The La–W complex (La(Hf)–W(Hf)) in baddeleyite-type HfO2 (charge -2, spin 3/2, about C1 symmetry, nucleus: Hf with 7 O at 2.01 to 2.25 Å, 3.87 Å from the atom with the most spin) was studied in HSE06 (remark: hardly checked against measurements for such a metal; the isotropic part lacks core polarization), where its smallest-magnitude principal value of the ¹⁷⁷Hf hyperfine tensor equals 4.41 MHz, its ¹⁷⁷Hf HFC principal value A_ii (second largest in magnitude) equals 5.24 MHz and its ¹⁷⁷Hf A-tensor eigenvalue of largest magnitude equals 5.54 MHz.
Within RPBE+D4, B-for-Si substitution at the commensurate interface of tetragonal MoSi2(110) with two-layer graphene (one solute atom per 0.71 nm², matched at 4:13 surface cells, rotated by 13.9°, graphene strained by 2.1% and 1.8%) (remark: not checked against measurements; an idealized interface, with no sites tried inside the graphene; the solute relaxes over 1 Å off that site) is found to have an energy of the solute at its most stable segregation site minus that on a substitutional site in bulk MoSi2 of 0.00 eV.
Within PBE0-D4//rev-vdW-DF2, the sublimation In2(dmae)2(Me)4(s) → In2(dmae)2(Me)4(g) (molecular crystal, space group Pna21) (remark: the same calculation in rev-vdW-DF2 missed its lab check on differences between like compounds) is found to have a magnitude of the static lattice energy (vibrations neglected) of 107.4 kJ mol⁻¹, a sublimation enthalpy ΔH_sub at 298 K of 102.9 kJ mol⁻¹ and a change in D4 dispersion energy on sublimation (static, gas minus crystal) of 116.4 kJ mol⁻¹.
Within r²SCAN on HSE06 geometries, the B–B complex (B(C)–B(C)) in C in Fd-3m, no. 227 (charge -1, spin 1/2, about D3d symmetry, nucleus: C with 4 C at 1.53 to 1.55 Å, 2.44 Å from the atom with the most spin, mean of 6 alike) (remark: in a test radical the isotropic part was over 25% off the all-electron value) is found to have a ¹³C Fermi contact term a of 21.0 MHz and a b(¹³C) (where A∥ = a + 2b) of 4.08 MHz.
Within r²SCAN on HSE06 geometries, Bi on Ge's site next to a vacancy of Ge in diamond-cubic Ge in Fd-3m (at the measured lattice, charge -2, spin 1/2, about Cs symmetry) (remark: probably depends on the cell's size; sensitive to the k-mesh) is found to have a total spin population on the Bi atoms of 0.00 electrons and a total spin population on the Ge atoms of 1.00 electrons.
S bound to the N vacancy in molybdenum nitride (MoN) in Pnma, no. 62 (S next to 6 Mo and 6 N, including the vacancy's formation, S taken from S2 gas, removed N referred to the pure element) was studied in r²SCAN+rVV10 on rescaled r²SCAN geometries (remark: not checked against measurements; the defect's cell may have distorted, which slightly raises its energy), where its E_sol (no ZPE) equals 1.24 eV and its zero-point-corrected dissolution energy (zero-point term from r²SCAN) equals 1.30 eV.
gaseous RhOCl(PF3)2 was studied in PBE0-D3(BJ)//ωB97X-D3(BJ) (remark: the singlet is spin-contaminated, so the true gap may be twice this; a species has a lower, rearranged form), where its singlet–triplet splitting E(S) − E(T) equals 28.0 kJ mol⁻¹.
Vacancy-assisted Mo migration in RhAl intermetallic in Pm-3m, no. 221 (on Rh's site, paired with a vacancy of Rh, rich limits set by the pure elements or spontaneous vacancies, ignoring other compounds) was studied in r2SCAN (remark: this method missed its lab check; diffusion in real samples may be far faster), where its Q with thermal equilibrium vacancies (Rh-rich limit) equals 5.35 eV and its Q with thermal equilibrium vacancies (Al-rich limit) equals 3.57 eV.
Within DD-r²SCAN, a Se-on-O substitution (Se(O)) in bixbyite In2O3 (net spin 0 μB at charge +2 and 1 μB at charge +1) (remark: one charge is never the lowest (negative U); the host also self-traps holes; from an extrapolated curve; such barriers missed their lab check, and real ones can be far lower) is found to have a Marcus activation energy for hole capture by the defect in charge state +1 of 0.05 eV.
Within ωB97M-V//ωB97X-D3(BJ), vapor-phase SiHCl insertion into a bond of SiCl(CH3)3 producing CH3Si(CH3)2SiHCl2 (remark: this method missed its lab check on activation energies) is found to have an enthalpy of the singlet transition state relative to the separated reactants at 298 K of 18.0 kJ mol⁻¹.
An O atom (neighbours Ga at 1.94 Å (which has 5 O), In at 2.11 Å (5 O), In at 2.13 Å (5 O)) in a-InGaZnO (In:Ga:Zn = 4:1:1) (defect-free, quenched sample 5, 1 eV broadening, energy scale calibrated to ZnO's measured peak) was studied in LAK with a full core hole on r²SCAN geometries (remark: such values missed their lab check; a learned potential made the glass), where its O K-edge onset energy (σ = 0.25 Mb) equals 530.93 eV, its normalized first moment of the O K-edge XAS spectrum over 528–548 eV equals 538.51 eV, its energy position of peak 1 of 4 in the O K-edge X-ray absorption near-edge structure equals 531.9 eV, its energy of the 2nd of 4 peaks in the O K-edge XANES equals 534.0 eV, its O K-edge XAS peak energy E_peak (3rd of 4) equals 539.2 eV and its position of the 4th of 4 absorption peaks at the O K edge equals 545.5 eV.
Within r2SCAN, a Cl-on-Se substitution (Cl(Se)) in zinc selenide (ZnSe) (in its lowest form at each charge) (remark: not checked against measurements) is found to have an Ω_rel for q = +1 with E_F at the valence-band maximum of 5.3 Å³, a relaxation volume of the defect with charge +1, electron chemical potential at the CBM of 15.8 Å³, a sensitivity of the defect formation energy to biaxial tensile strain in the (001) plane, charge state +1, electron chemical potential at the VBM of -18 meV/% and a ∂E_form/∂ε for [110] uniaxial loading with free lateral relaxation, tensile strain positive, charge +1, Fermi energy at the VBM of -9 meV/%.
Intact adsorbed 1,2,4-triazole on hydroxylated m-ZrO2(-111) at a bridging OH coverage of 4.5 nm⁻² (coverage 0.75 per nm²) was studied in r²SCAN on r²SCAN+rVV10 geometries, where its vacuum level (VL) shift due to the adsorbate, referenced to the adsorbate-free surface equals -0.01 eV.
A surface Ti atom (bonded to 5 N, and to F and W of the adsorbate; 0.1 Å above the adsorbate-free surface's top heavy atom; one of 2 alike) beside the adsorbed product of the step WF5* → WF4* + F* (earlier: WF6 dissociates at its bond to F) on bare, unpassivated (100) TiN (coverage 0.86 per nm²) was studied in r²SCAN on r²SCAN+rVV10 geometries (remark: the product may have lower forms), where its ground-state Bader charge of Ti equals 1.78 e and its final-state Bader charge of Ti, including the core-hole charge equals 1.43 e.
Within binary-encounter-Bethe (BEB) theory on G0W0 levels//ωB97X-D3(BJ), gaseous Al(OH2) (name: aquaaluminium) (remark: not checked against measurements; a structure keeps a stray imaginary mode) is found to have a total electron-impact ionization cross section at 50 eV of 8.11 Å², a total electron-impact ionization cross section at 70 eV of 7.67 Å², a total electron-impact ionization cross section at 100 eV of 6.87 Å², a total electron-impact ionization cross section at 200 eV of 4.95 Å², a total electron-impact ionization cross section at 500 eV of 2.75 Å² and a total electron-impact ionization cross section at 1000 eV of 1.63 Å².
The reaction Hf* + 4 F* + HNMe2(g) → Hf vacancy + HfF3(NMe2)(g) + HF(g) at a top Hf atom (originally bonded to 6 F) on HfOF2 in amorphous form (1.39 nm² cell) was studied in ωB97M-V//r²SCAN+rVV10 (remark: r2SCAN+rVV10 missed its lab check on which materials etch; one site of one small amorphous model), where its overall ΔE per removed atom equals 4.16 eV.
a near-interface Ge DB (three Ge back bonds) with extra F in GeO2/Ge(001) (0.8 Å into the Ge from interface 1) was studied in HSE06 (remark: one site in one model; the site was built around H, so may be tight; a lower structure may be missing; not checked against measurements), where its energy released on binding a free F atom, with the defect in charge state 0 both before and after equals 4.29 eV, its binding energy relative to an isolated F atom with the Fermi level at the Ge valence band maximum (positive = bound) equals 4.29 eV, its F binding energy with respect to the isolated atom, Fermi energy at the centre of the Ge band gap (positive if binding is favourable) equals 4.01 eV and its binding energy E_b with respect to a free F atom (E_F at the Ge CBM, E_b > 0 if bound) equals 3.68 eV.
a single Mg adatom at an A step (with a square microfacet) of Ni(111) was studied in transition-state theory on r²SCAN+rVV10 with RPBE's prefactor (remark: this method missed its lab check on barriers), where its step-edge diffusion hop rate per path along the lower side of the step at 25 °C equals 7.8e+09 s⁻¹, its step-edge diffusion hop rate per path along the lower side of the step at 100 °C equals 2.7e+10 s⁻¹ and its step-edge diffusion hop rate per path along the lower side of the step at 250 °C equals 1.1e+11 s⁻¹.
Within LAK on r²SCAN geometries, an In atom (neighbours O at 2.02, 2.14, 2.23 and 2.36 Å; H at 1.75 Å; nearest metal In at 3.16 Å; 1.75 Å from the defect) at an O vacancy with one H 2.1 Å away (charge -1; as H on metal; the missing O was bonded to 3 In; the metals nearest to the vacant site are In at 1.7 Å, In at 1.8 Å, In at 2.2 Å, In at 3.6 Å and In at 3.9 Å) in a-InZnO (In:Zn = 5:1) (remark: such values missed their lab check, which had only other elements; a learned potential made the glass; the structure isn't a minimum in HSE06; metals trap two of the electrons, and in HSE06 such forms are almost never as stable as charge +1) is found to have a C_Q(¹¹⁵In) of -414 MHz and an EFG tensor asymmetry of 0.67.
the reaction MoCp2Cl2* → MoCpCl2* + (Cp)* on Mo(110) precovered with 9.1 NH per nm² (1.75 nm² cell) was studied in harmonic transition-state theory on RPBE//rev-vdW-DF2 (remark: the layer rearranges into a higher form than its reference, and a lower one may exist; an adsorbed state may be short-lived; the layer has a lower arrangement that the search missed; only an estimate, as no saddle converged; may be too fast, as any rise to the separated fragments isn't counted; the reactant is unbound in this method, so this means little), where its log10(k_1/s⁻¹), forward step, T = 200 °C equals 0.0, its log10(k_1/s⁻¹), forward step, T = 300 °C equals 2.1 and its log10(k_1/s⁻¹), forward step, T = 400 °C equals 3.6.
Rh on Si's site in 3C-SiC in F-43m (3C polytype, charge 0, spin 1/2, about C3v symmetry, nucleus: Si with 4 C at 1.86 to 1.89 Å, 3.12 Å from the atom with the most spin, mean of 3 alike) was studied in PBEsol on HSE06 geometries (remark: the isotropic part lacks core polarization), where its isotropic HFCC of ²⁹Si equals -4.38 MHz and its anisotropic part b of the silicon-29 hyperfine interaction (where A∥ = a + 2b) equals -0.61 MHz.
Within harmonic transition-state theory on RPBE//rev-vdW-DF2, the Rh(100) surface reaction cyclo[CH(O)CHCH2CH2CHCH]* → 1,3-cyclohexadiene* + O* (chd: 1,3-cyclohexadiene) is found to have a log10(k_1/s⁻¹), forward step, T = 200 °C of 4.5, a log10(k_1/s⁻¹), forward step, T = 300 °C of 6.0, a log10(k_1/s⁻¹), forward step, T = 400 °C of 7.2 and a base-10 logarithm of the per-site reverse rate constant in s⁻¹ at 300 °C and unit coverages of -0.7.
Within HSE06, Sc on Al's site next to Si on Al's site in wurtzite AlN in P63mc (charge 0, spin 1/2, about C1 symmetry, nucleus: Al with 4 N at 1.87 to 1.90 Å, 5.32 Å from the atom with the most spin) (remark: the isotropic part lacks core polarization) is found to have a ²⁷Al Fermi contact coupling A_iso of 33.6 MHz and a b(²⁷Al) = (A_∥ − A_iso)/2 of 1.21 MHz.
Within r2SCAN, an O atom (bonded to 1 Ga and 2 Zn at 1.81 to 1.95 Å) in a-GaZnO (Ga:Zn = 2:1) (defect-free, quenched sample 5) (remark: such values missed their lab check; a learned potential made the glass) is found to have an electric quadrupole coupling constant C_Q of the O-17 nucleus of 4.51 MHz and an EFG tensor asymmetry of 0.42.